Within HSE, ScNi4Sn [No. 216] (crystal structure from r2SCAN) is found to have a product of bulk resistivity and electron mean free path, ρ₀λ, for constant mean free path of 14.5 ×10⁻¹⁶ Ω m². Within r²SCAN-D4//ωB97X-D3(BJ), the gas-phase dissociative electron attachment e⁻ + Ge(OH)(dmap) → Ge(OH)⁻ + dmap (dmap: 1-dimethylamino-2-propoxo) (remark: not checked against measurements) is found to have a thermodynamic threshold energy at 0 K of 3.40 eV. Within ωB97X-D3(BJ), gaseous RhCl4 (name: rhodium tetrachloride) is found to have an energy of zero-point vibrations of 0.134 eV, a smallest harmonic wavenumber of 74 cm^-1 and a highest harmonic vibrational frequency of 439 cm^-1. the aqueous reaction HCl + Al(OH)2(OAl(OH)2(H2O))(H2O) → AlCl(OH)2(H2O) + Al(OH)3(H2O) (undissociated molecules at 1 mol/L in pure water, no explicit solvent) was studied in PBE0-D3(BJ)/SMD//B3LYP-D4 (remark: checked against only a few measurements), where its ΔG at 25 °C equals 1.4 kJ mol⁻¹. Within B3LYP-D4/C-PCM, the third intermediate in the aqueous cleavage of the Si-Sn bond of SiF3-SnH3 (a cluster model of SiGeSn) by F⁻ (3 further explicit waters, etchant at 1 mol/L, associative path; at this point: with the bond broken and a new group on the center) is found to have a Si(central)–Sn(leaving) bond length of 6.465 Å, a d(Si–O) of the new bond of 1.706 Å and a ∠(new bond, bond to LG) of 12 deg. Within r²SCAN-D4//ωB97X-D3(BJ), Ti⁻ formation via the gas-phase ion-pair process Ti(NH3) + e → Ti⁻ + NH3⁺ + e (remark: not checked against measurements) is found to have a thermodynamic threshold energy at 0 K of 10.06 eV. Within RPBE//r²SCAN+rVV10, the removal of one surface atom as H2O(g) on initially clean monoclinic ZrO2(-111) with 3.0 HF per nm² adsorbed (1.33 nm² supercell) (remark: not checked against measurements; a rebuilt layer, which a real surface needn't reach; an upper bound) is found to have a removal energy of the most easily removed site found, with surface species providing any ligands of 0.75 eV. the gas-phase reaction Ti(N(CH3)2)4 → Ti(N(CH3)2)3 + N(CH3)2 was studied in ωB97M(2)//PBE0-D3(BJ) (remark: not checked against measurements), where its ΔHr(T = 298 K) equals 342.7 kJ mol⁻¹. Within r²SCAN+rVV10, an inhibitor layer of CF3COOH (bound by CF3COOH + OH* → C2O2F3* + H2O) on a-Al2O3 (7.2 OH/nm²) (surface cell area 1.11 nm²) (remark: this method missed its lab check on layers' densities and losses; one patch of a glass that a learned potential made; the slab has a lower form) is found to have a ΔE_rxn per added molecule, 0 → 0.9 nm⁻² of -1.01 eV, a ΔE_rxn per added molecule, 0.9 → 1.8 nm⁻² of -0.90 eV, a ΔE_rxn per added molecule, 1.8 → 2.7 nm⁻² of -0.40 eV, a ΔE_rxn per added molecule, 2.7 → 3.6 nm⁻² of -0.28 eV and a ΔE_rxn per added molecule, 3.6 → 4.5 nm⁻² of 0.10 eV. Within RPBE, B at the Σ13 (510)[001] symmetric tilt grain boundary in bcc Mo (0.76 nm² per solute atom) (remark: only its sign in r2SCAN was checked against measurements) is found to have a Δ(2γ_int) per solute atom in the Rice-Wang model, solute at its most stable site on either fracture surface (negative = embrittling) of 0.81 eV. The band of the torsion of OH bonded to Si (the higher in wavenumber of 2 such; one mode per cell) at the reacting site after the step O-Hf(C5H5)(NMe2)2* → O-HfH(C5H5)(NMe2)* + MeN=CH2 (earlier: HfCp(NMe2)3 binds at O-H and loses NMe2 as HNMe2) on α-cristobalite SiO2(101) with 4.9 single silanols per nm² (1.6 nm² cell) was studied in rev-vdW-DF2 (remark: such values missed their lab check in r2SCAN+rVV10; the product may have lower forms; less sure, as it couples to atoms that were held), where its harmonic frequency ω equals 560 cm^-1. the [Mg(H2O)6]2+ cation in aqueous media (oct., spin mult. 1) was studied in B3LYP-D4/C-PCM with no outer waters, where its magnesium–water bond length equals 2.086 Å.